Simulation summary

Compound  Symmetry  Functional  Formation energy per atom [eV per atom]  experimental value
Mg5Zn2Se7  P3m1  r2SCAN+rVV10  -1.22  -
CuBe2AlO4  P-3m1  r2SCAN  -2.63  -
Ti2NbHgB4  P-6m2  r2SCAN  -0.78  -
Cu3InO6  Cmmm  r2SCAN+U  -0.86  -
WMo2Tc  Fm-3m  r2SCAN  0.06  -
ZnGeTe₂  P3m1  r2SCAN+rVV10  -0.24  -
Pt₂CuCaO₆  C2/m  r2SCAN+U  -1.30  -
Ti₂O₂N  C2/c  r2SCAN  -2.68  -
MgSe  P63/mmc  r2SCAN+rVV10  -1.41  MgSe (phase not stated): formation enthalpy = -65.2 kcal/mol, or -1.41 eV/atom (298 K)
ordered BeTe₀.₅S₀.₅  I4̄2d  r2SCAN  -0.77  -
BaRu3O6  Cmcm  r2SCAN  -1.46  -
AlSi₄C₄N  P3m1  r2SCAN  -0.54  -
MgSi₂B₂  P3̄m1  LDA  -0.02  -
Mn₄La₂BaAs₄O₂  I4/mmm  r2SCAN  -1.73  -
ordered Mg₀.₅Cd₀.₅Sb₂  P2₁  r2SCAN+rVV10  -0.10  -
Rb₂Si₄O₉  P1̄  r2SCAN0  -2.89  Rb2Si4O9 (phase not stated): formation enthalpy = -980.8 kcal/mol (single crystal, 298 K)
BiNa₃Se₃  I4̄3m  r2SCAN+rVV10  -0.95  -
baddeleyite-type ScOF  -  r2SCAN  -4.08  -
GaGeO₂N  C2/m  r2SCAN  -1.29  -
MnThB₄  Pbam  r2SCAN  -0.55  -
Al₄NiMn  P1  r2SCAN  -0.29  -
1T-NiTe₂  -  r2SCAN+rVV10  -0.24  formation enthalpy = -21 kcal/mol, or -0.304 eV/atom (298 K)
α-ThSi₂  -  r2SCAN  -0.61  formation enthalpy = -42 kcal/mol (Cc (tetragonal, α), 298 K)
Hf6TaN7  R-3  r2SCAN  -1.76  -
LiMg2AlS4  I-4  r2SCAN  -1.55  -
YAlF6  R-3  r2SCAN  -4.14  -
Ti₃HfAlMg₃N₈  R3̄m  PBEsol  -1.49  -
BaWNF5  Cm  HSE06  -2.75  -
Sc₄NaB₄O₂N  P3̄m1  r2SCAN  -1.84  -
IrRe₇  P3̄m1  r2SCAN  -0.11  -
FeGa3N4  Pmm2  r2SCAN  -0.46  -
In₂SiO₅  Pnnm  HSE06  -2.08  -